{"compound": "trigonal CdCoPuO6", "space_group": "P-31c", "method": "r2SCAN+U", "electric field gradient V_zz at Cd [×10²¹ V/m²]": -3.14, "EFG asymmetry (Cd)": 0.00, "electric field gradient V_zz at Co [×10²¹ V/m²]": -2.12, "EFG asymmetry (Co)": 0.00, "unsigned quadrupole coupling constant (QCC) of Co [MHz]": 21.5, "highest Co NQR frequency [MHz]": 4.61}
{"compound": "monoclinic MgGa2I8", "space_group": "C2/m", "method": "r²SCAN", "r2SCAN gap without SOC [eV]": 2.18}
{"compound": "monoclinic Ca8AuGa2", "space_group": "C2/m", "method": "r²SCAN", "unscreened Drude plasma frequency ħω_p [eV]": 1.78, "minimum unscreened ħω_p over polarizations [eV]": 1.49, "lowest plasmon excitation energy [eV]": 10.49, "−Re(ε)/Im(ε) at a wavelength of 633 nm": 0.48, "solar absorptance at zero transmittance [%]": 42, "visible transmittance T_vis at a film thickness of 10 nm [%]": 37}
{"compound": "orthorhombic MgPt3O6", "space_group": "Cmmm", "method": "r²SCAN", "energy offset between the first and second valence bands [eV]": 1.20}
{"compound": "orthorhombic Mn2VO4(OH)", "space_group": "Pnma", "method": "r2SCAN+U", "valence band effective density of states N_v at 300 K [per cm³]": 5.7e+20, "ΔE to next VB (same spin) [eV]": 0.00, "absolute VBM↑–VBM↓ separation [eV]": 0.03}
{"compound": "monoclinic CsKAgSb", "space_group": "P21/m", "method": "r2SCAN+rVV10", "modulus of rigidity [GPa]": 9.0, "Young's modulus (Y) [GPa]": 23.3, "Poisson ratio (ν)": 0.30, "ρ [g/cm³]": 4.53, "modulus of hydrostatic compression [GPa]": 19.6, "A_U": 2.0}
{"compound": "TiB", "space_group": "Pnma", "method": "r²SCAN", "electric field gradient V_zz at Ti [×10²¹ V/m²]": 2.27, "EFG asymmetry (Ti)": 0.26, "unsigned quadrupole coupling constant (QCC) of Ti [MHz]": 13.5, "highest Ti NQR frequency [MHz]": 2.88, "electric field gradient V_zz at B [×10²¹ V/m²]": -0.17, "EFG asymmetry (B)": 0.65}
{"compound": "cubic YScMgIn", "space_group": "F-43m", "method": "r²SCAN", "absorptive part of the interband relative permittivity at 3 eV": 12, "absorptive part of the interband relative permittivity at 5 eV": 7.3}